According to r²SCAN, an O atom (bonded to 1 In and 3 Zn; 3.40 Å from the defect) at interstitial H (charge -1; as a hydroxyl; nearest metals Zn at 2.2 Å, Zn at 2.5 Å, Zn at 2.6 Å, In at 2.8 Å and In at 2.9 Å) in amorphous In-Zn oxide (In:Zn = 1:2) (remark: not checked against measurements; a learned potential made the glass; it may ionize in a larger cell; metals trap two of the electrons, and in HSE06 such forms are almost never as stable as charge +1; without the cell's charged background, about 0.2 eV higher per unit of positive charge; with the core hole its sign may differ) has an initial-state O 1s binding energy relative to the average for oxygen in the defect-free film of 0.34 eV and an O 1s binding energy shift without final-state effects, relative to the same atom in the absence of the defect of 0.04 eV.
According to HSE06 + transition-state theory with r2SCAN prefactors, fluorine interstitial defect in a-In-Ga-O, In/Ga = 2/1 (mean across sites) (remark: a learned potential made the glass; not checked against measurements; a lower hop is often missed; one hop doesn't show how mobile it is; leaves out hops that are too fast for the theory, which lowers the mean) has a log₁₀ of the minimum-barrier F site-to-site hop rate (per s), charge -1, at 100 °C of -1.1, a log₁₀ of the minimum-barrier F site-to-site hop rate (per s), charge -1, at 250 °C of 2.9 and a log₁₀ of the minimum-barrier F site-to-site hop rate (per s), charge -1, at 400 °C of 5.1.
At the r2SCAN+rVV10 level, the band of the Si-O stretch of OH bonded to Si (mixed with the motion of the slab's own bonds; bend of OH bonded to Si; the higher in wavenumber of 2 such; 6 modes per cell) at the reacting site before the step O-MoOCl3* + NH3 → O-MoOCl2(NH2)* + HCl (earlier: MoOCl4 binds at O-H and loses Cl as HCl) on alpha-cristobalite SiO2 (101) surface carrying 4.9 × 10¹⁴ single silanols/cm² (in-plane cell area of 1.6 nm²) shows a mean length of the bonds involved in the stretch of 1.622 Å, an interatomic force constant along the bond axis, from the Cartesian Hessian of 27.7 eV/Å² and a portion of the band attributable to the stated motion of 56 %.
According to rev-vdW-DF2//r2SCAN+rVV10, the reaction Al* + 3 F* + 2 HNMe2(g) → Al vacancy + AlF(NMe2)2(g) + 2 HF(g) at a top Al atom (originally bonded to 5 F) on α-AlF3(11-20) (1.39 nm² cell) (remark: r2SCAN+rVV10 missed its lab check on which materials etch) has an overall reaction energy per removed atom of 5.43 eV.